[harmonic transition-state theory on rev-vdW-DF2] the reaction NH3* → NH2* + H* on Si-terminated NbSi2(10-12) precovered with 5.9 N per nm², 1.53 nm² cell (remark: this method missed its lab check on clean surfaces' barriers; the surface itself rearranges; the layer rearranges into a lower form than its reference; an adsorbed state may be short-lived; the layer has a lower arrangement that the search missed; counts from the reactant's rearranged layer; the top may be too high, as its layer is in a higher form than the reactant's): log10 k_fwd (s⁻¹) at 200 °C = 2.1, log10 k_fwd (s⁻¹) at 300 °C = 3.8, log10 k_fwd (s⁻¹) at 400 °C = 5.0
[HSE06 on r2SCAN+rVV10 geometries] Zn/Ge co-substituted GaN in the layered hexagonal phase, kept flat, with cation-site fractions of 8.33% and 8.33%, respectively, fully relaxed Ga40Zn4Ge4N48 supercell, one special quasi-random structure (remark: this method missed its lab check): calculated VBM–CBM gap (counting any defect levels) = 2.44 eV